| Crystal | Space group | Case | Theory | Remark | Effective mass of electrons [m_e] |
|---|---|---|---|---|---|
| HfSnGe2Si2N8 | P1 | - | DFT-PBEsol | - | 0.32 |
| Y4Hf3SnO14 | R-3m | - | TPSS | - | 0.63 |
| AlInP2 | P-4m2 | - | GLLB-SC | - | 0.33 |
| TiSn2S6 | C2/m | sheet, 2 monolayers | PBE+D3(BJ) | - | 0.75 |
| WMoS2Te2 | Cm | sheet, 3 monolayers | DFT (LDA) | - | 0.45 |
| beta-tin(IV) nitride | - | - | mBJ | - | 0.17 |
| WMoS3Se | Cm | - | rev-vdW-DF2 | doubtful | 0.64 |
| Bi4Se2S3Te | Cm | - | PBE+D3(BJ) | - | 0.18 |